First-principles data

Ta,N-codoped t-ZrO2 (P42/nmc) with 12.5% Ta on the cation sublattice and 6.25% N on the anion sublattice, stress-free, one quasi-random Zr28Ta4O60N4 cell by r²SCAN+rVV10 → effective coordination number of Ta 4.9, mean interatomic distance from Ta to its bonded neighbors 1.970 Å, effective coordination number of Zr 6.5, mean interatomic distance from Zr to its bonded neighbors 2.147 Å, effective coordination number of O 3.1, mean interatomic distance from O to its bonded neighbors 2.126 Å